the short-circuited Ag/PbZr₀.₅Ti₀.₅O₃/Ag heterostructure (tetragonal P4mm film, all layers (001)-oriented) (17 cation planes thick, ending in PbO, ordered alloy, fcc Ag strained to fit the film, single domain) was studied in PBEsol with a finer k-mesh on r²SCAN+rVV10 geometries (remark: the same calculation in r2SCAN+rVV10 missed its lab check; an interface reacted; includes any change in the interface's bonding), where its electron barrier with polarization pointing away from the electrode minus that with it pointing toward the electrode equals 0.36 eV.

Within r²SCAN+rVV10, SiH₄ on unpassivated, bare Ru(101̄0) (coverage 1.09 per nm², reacted: split into SiH (on Ru) and 3 × H (on Ru), 3 Si-H bonds opened) is found to have a min. d(Si–Ru), adsorbate Si to surface Ru of 2.42 Å and a min. d(H–Ru), adsorbate H to surface Ru of 1.83 Å.

Within scalar-relativistic LDA, the Ar + Fe system (two neutral atoms in free space) (lowest-energy state found, with respect to the isolated atoms) (remark: not checked against measurements) is found to have a pair interaction energy at an interatomic distance of 1.8 Å of 1.798 eV, a pair interaction energy at an interatomic distance of 2 Å of 0.663 eV, a pair interaction energy at an interatomic distance of 2.2 Å of 0.191 eV, a pair interaction energy at an interatomic distance of 2.4 Å of 0.017 eV, a pair interaction energy at an interatomic distance of 2.6 Å of -0.045 eV and a pair interaction energy at an interatomic distance of 2.8 Å of -0.066 eV.

Within r²SCAN on HSE06 geometries, the Ge(Si)-Ge(Si) complex in quartz (O₂Si) (P3₂21) (charge -1, spin 1/2, about C1 symmetry, nucleus: O with 1 Si at 1.58 Å and 1 Ge at 1.80 Å, 1.8 Å from the atom with the most spin) (remark: this charge is never the stable one) is found to have an eQV_zz/h at the ¹⁷O nucleus of -5.83 MHz and a Voronoi spin population of the atom of 0.021 electrons.